DFT results

Calculations on Li4SrP2 (R-3m) (600 K) with DFT (r2SCAN) yield a median heat-carrier MFP of 9.5 nm, a median group velocity of heat-carrying phonons of 3.5 km/s and a median relaxation time of heat-carrying phonons of 2.8 ps. Calculations on MnHf4(PO4)6 (R-3) (300 K) with r2SCAN+U yield a median heat-carrier MFP of 10 nm, a median group velocity of heat-carrying phonons of 2.6 km/s and a median relaxation time of heat-carrying phonons of 3.7 ps. With DFT (r2SCAN), we obtain for Cu2MgIn2S5 (Cm) (300 K) a median heat-carrier MFP of 150 nm, a median group velocity of heat-carrying phonons of 2.4 km/s and a median relaxation time of heat-carrying phonons of 54 ps. With DFT (r2SCAN), we obtain for Ti2Pd2GaBi (I-42d) (at 600 K) a median heat-carrier MFP of 55 nm, a median group velocity of heat-carrying phonons of 2.3 km/s and a median relaxation time of heat-carrying phonons of 23 ps.